{"formula": "La3Pt4Ge4", "sg": "No. 71", "case": "neutral La_{i}, supercell size: 33 atoms, reference: pure elements", "xc": "HSE", "remark": "doubtful: it includes the strain energy of another functional's geometry", "formation enthalpy [eV]": 2.78}
{"formula": "SrThBr6", "sg": "No. 51", "case": "2D slab, N = 2 layers", "xc": "HISS", "computed bandgap [eV]": 4.28}
{"formula": "CsCl-type iron monoaluminide", "case": "Mn_{Al}, 1 of 16 replaced", "xc": "PBEsol+DMFT", "largest lasting magnetic moment of any d shell in the paramagnetic regime [μ_B]": 2.444, "maximum instantaneous local moment of a d shell [μ_B]": 2.886}
{"formula": "MgAcReO6", "sg": "No. 149", "xc": "HSE", "computed bandgap [eV]": 3.16}
{"formula": "Nb6C5N", "sg": "P-31m", "case": "neutral C interstitial, 36-atom cell, from the pure elements", "xc": "GGA-PBEsol", "formation enthalpy [eV]": 3.67}
{"formula": "TaRh2Ni", "sg": "No. 139", "xc": "GGA-PBEsol", "enthalpy of formation [eV atom⁻¹]": -0.44}
{"formula": "FePt3Ni12", "sg": "No. 69", "case": "Mn_{Ni} (next to 8 Ni and 4 Pt), 1 of 24 replaced", "xc": "r²SCAN", "substitution energy E_sub [eV]": -0.78}
{"formula": "Cu2Sb-type MnAlGe", "sg": "P4/nmm", "case": "Hg substituting for Al, 1 in 8", "xc": "r²SCAN", "density of states N(E) averaged over approximately E_F ± 0.4 eV [states/eV per atom]": 0.394, "spin polarisation near the Fermi level [%]": 14.33, "total spin magnetic moment of the cell [μ_B]": 18.69, "maximum spin magnetic moment on a single atom [μ_B]": 2.744}